* Ca₂Zn₇Ga [P-4m2, No. 115]: DFT (LDA) formation energy -0.28 eV/atom
* Pd₂Pt₃Te [C2/m, No. 12]: DFT (r2SCAN) formation energy -0.09 eV/atom
* Hf₄Ta₄Ga₃Si [P2, No. 3]: DFT-PBEsol formation energy -0.46 eV/atom
* Ni₈InSn₂ [Immm, No. 71]: DFT (r2SCAN) formation energy -0.05 eV/atom
* Y₃AsS₂ [Immm, No. 71]: DFT (r2SCAN) formation energy -2.18 eV/atom
* Rb₅AgAs₂ [R-3m, No. 166]: DFT-PBEsol formation energy -0.31 eV/atom
* La2Pt2NiPd7 [C2/m]: r²SCAN+rVV10 formation energy -0.61 eV/atom
* LaPdHg [P-62m]: hybrid DFT (HSE06) (remark: doubtful: it includes the strain energy of another functional's geometry) formation energy -0.87 eV/atom
* Zr3CoBi [P21/m]: MACE-MPA-0 (machine-learned potential) formation energy -0.32 eV/atom
* Ca₁₂Sn₃SiO₄ [P4/mmm, No. 123]: DFT-PBEsol formation energy -1.66 eV/atom
* CaZnIn [P-62m, No. 189]: DFT-PBEsol formation energy -0.29 eV/atom
* Hf₅ZrMnZn₅ [Imm2, No. 44]: hybrid DFT (HSE06) (remark: doubtful: it includes the strain energy of another functional's geometry) formation energy -0.09 eV/atom
* MoPt₂S₅Te [Cm, No. 8]: MS-B86bl (remark: doubtful: it includes the strain energy of another functional's geometry) formation energy -0.21 eV/atom
* CsKNa2TeSe [Pm]: DFT-PBEsol formation energy -1.03 eV/atom
* KZnP [P-6m2, No. 187]: r²SCAN+rVV10 formation energy -0.57 eV/atom
* Hg₅S₃Se₂ [C2, No. 5]: PBEsol+D3(BJ) (remark: doubtful: it includes the strain energy of another functional's geometry) formation energy -0.17 eV/atom
* Zr8GaCo3 [P422]: MACE-MPA-0 (machine-learned potential) formation energy -0.29 eV/atom
* Rh₂NiAl [Fm-3m, No. 225]: DFT-PBEsol formation energy -0.48 eV/atom
* La8Ga6AlTl [Fmm2]: DFT (r2SCAN) formation energy -0.64 eV/atom
* LiZrRhPb [F-43m]: r²SCAN+SOC formation energy -0.61 eV/atom
* Ba₄Pt₄In₂SnPbGe₈ [I4mm, No. 107]: rev-vdW-DF2 (remark: doubtful: it includes the strain energy of another functional's geometry) formation energy -0.57 eV/atom
* Sc2AlInSe6 [Cm]: rev-vdW-DF2 formation energy -1.14 eV/atom
* Fe₃CoRh₄As₈ [Cm, No. 8]: DFT-PBEsol formation energy -0.39 eV/atom
* Au₃Sn₂Ge₂ [C2/m, No. 12]: rev-vdW-DF2 (remark: doubtful: it includes the strain energy of another functional's geometry) formation energy 0.03 eV/atom